DFT results

Q: What does r2SCAN give for Ga(OH)2Cl [P1]?
A: The energy of formation is -1.40 eV per atom.

Q: What does r2SCAN+rVV10 give for Pb2Sc5Ti2N6 [P63/mmc]?
A: The energy of formation is -1.75 eV per atom.

Q: What does r2SCAN give for Pd₂HfSr [P4/mmm, No. 123]?
A: The energy of formation is -0.62 eV per atom.

Task: estimate the r2SCAN result for W6Re8Os [P42/mnm].
Answer: energy of formation 0.03 eV per atom